monoclinic InGa3Al2N6 in C2 by DFT-PBEsol => longitudinal speed of sound in a polycrystal 7.537 km/s, transverse speed of sound in a polycrystal 4.215 km/s, elastic Debye temperature 616.1 K
orthorhombic Ag2In4AsPTe4 in C222 by DFT-PBEsol (remark: doubtful: it relaxed to a cell whose proportions differ from the given one's by over 8%) => shear modulus (Hill average) 17.35 GPa, Young's modulus (Hill average) 46.59 GPa, highest zone-centre vibration of the computed cell 288.5 cm⁻¹, energy of mixing from AgIn2AsTe2 and AgIn2PTe2 in the I-4m2 structure -0.056 meV/atom, Poisson's ratio (Hill average) 0.343, longitudinal speed of sound in a polycrystal 3.537 km/s
hexagonal Mg6Y2Zr in P6/mmm, neutral H_i, calculated in a cell of 27 atoms by DFT (r2SCAN) => density of states within about 0.4 eV of the Fermi level 0.765 states/eV per atom
tetragonal Ag2Cu in P4/mmm, neutral He_i, calculated in a cell of 24 atoms by r²SCAN+D3(BJ) => density of states within about 0.4 eV of the Fermi level 0.241 states/eV per atom
cubic RuCoGa2 (1 1 0) surface in Fm-3m, slab thickness = 6.2 Å by DFT-PBEsol => work function 4.8 eV
orthorhombic NaAuO2 (sodium aurate) in Cmcm, neutral Va_Au, calculated in a cell of 48 atoms by DFT-PBEsol => calculated widest gap near the Fermi level 0.934 eV, calculated gap between filled and empty levels 0.000 eV
tetragonal Fr4HfTe4 in I-42m by PET-MAD-S 1.6+D3(BJ) (machine-learned potential) => volume 51 Å³ per atom
Cs3Ag3P2 in R-3m, neutral H interstitial, 32-atom cell by DFT (r2SCAN) => largest shift of a host atom 0.402 Å
tetragonal Ca2LaZn3 in P4/mmm by PET-MAD-S 1.6 (machine-learned potential) => formation energy -0.3 eV per atom
tetragonal BaY4In5 (1 0 1) surface in P4/mmm, slab thickness = 11.1 Å by SOGGA => work function 3.2 eV
cubic Ti2FeIr (1 1 0) surface in Fm-3m, slab thickness = 4.3 Å by PBEsol+DMFT => largest lasting moment of a d shell in the paramagnet 0.276 μB, largest instantaneous moment of a d shell 1.833 μB, mass enhancement of the quasiparticles 1.260
Ni7Al in I4/mmm by hybrid DFT (HSE06) => net magnetic moment 0.6 μB per atom
BaMgBiH in P4/nmm by EV93 (remark: doubtful) => mean electronic relative permittivity 10.04, long-wavelength refractive index (mean over directions) 3.169
cubic U3Pt3Sn4 in I-43d, Au_Pt, Au doping level: 8.33% by DFT-PBEsol (remark: not the ground state) => lattice constant a 9.561 Å, mean distance from the doped site to its 8 nearest neighbours 2.863 Å, change in volume per atom 0.466 %
trigonal Co2NiCu in P3m1 by hybrid DFT (HSE06) (remark: doubtful: it includes the strain energy of another functional's geometry) => formation energy 0.0 eV per atom
tetragonal Co3Se4 (tricobalt tetraselenide) in I41/amd, Sb_Se, 1/16 substitution by HSE12 (remark: doubtful: the run may have ended in a false, metastable or unconverged electronic or spin state) => density of states within about 0.4 eV of the Fermi level 0.265 states/eV per atom
orthorhombic Y2RhNi3Ga4 in C222, Hg_Ga (site 1 of 3), 1/12 substitution by DFT (r2SCAN) => lattice constant a 5.778 Å, lattice constant b 5.791 Å, lattice constant c 9.905 Å, mean distance from the doped site to its 4 nearest neighbours 2.554 Å, change in volume per atom 1.454 %
Hf6AuAs2 in P-62m, (10-10) surface, 6.4 Å film by DFT-PBEsol => surface energy 1.9 J/m²
monoclinic AgCuSnTe3 in P21/m, neutral Te_Ag, calculated in a cell of 24 atoms by DFT (r2SCAN) (remark: doubtful: the cells may differ in a second way, such as a distortion that only some of them made, so their differences needn't come from the stated change) => largest shift of a host atom 0.418 Å
Ba2ZnIn in Fm-3m by r²SCAN+SOC => volume 37 Å³ per atom
monoclinic Mg2Si3O8 (1 1 0) surface in C2/m, slab thickness = 14.2 Å by DFT (r2SCAN) => surface energy 1.4 J/m²
orthorhombic GdSn2 (0 1 0) surface in Cmcm, slab thickness = 8.1 Å by WC => net magnetic moment 2.4 μB per atom
thortveitite-type indium disilicate, Li_In, 1/6 substitution by DD-r²SCANH => calculated widest gap near the Fermi level 3.574 eV, calculated gap between filled and empty levels 1.636 eV, net spin moment of the cell 2 μB, largest spin moment on one atom 0.664 μB
monoclinic HfSn4Se10 in C2/m, As_Se (site 4 of 5), 1/20 substitution by rVV10 (remark: doubtful: it relaxed to a cell whose proportions differ from the given one's by over 8%) => substitution energy 1.2 eV